* an S vacancy with added N near the interface of amorphous HfO2 on monolayer WS2, 1.5 Å into the monolayer WS2 from interface 1: TASK (remark: one site in one model; shallow levels aren't counted) thermodynamically stable charge state for a Fermi energy at the VBM of single-layer WS2 1 e, net charge of the most stable defect state when the Fermi level is aligned with the CBM of the WS2 monolayer -1 e